{"compound": "NiSO4", "space_group": "Pnma", "method": "r2SCAN+U", "modulus of rigidity [GPa]": 53, "Young's modulus (Y) [GPa]": 134}
{"compound": "B27 titanium monosilicide", "method": "G0W0@r2SCAN", "hot-electron lifetime at 2 eV (G0W0) [fs]": 6.07, "G₀W₀ IMFP for 2 eV electrons [nm]": 1.1, "G₀W₀ IMFP for 5 eV electrons [nm]": 0.5, "τh at 2 eV (G₀W₀) [fs]": 7.6, "hole IMFP at 2 eV (G0W0) [nm]": 2.1}
{"compound": "ZnRh3Sc2", "space_group": "P-3m1", "method": "r²SCAN", "magnetic moment per atom [μB per atom]": 0.00}
{"compound": "ordered Mg0.25Hg0.75Se", "space_group": "P-43m", "method": "r2SCAN+rVV10", "formation energy [eV per atom]": -0.52}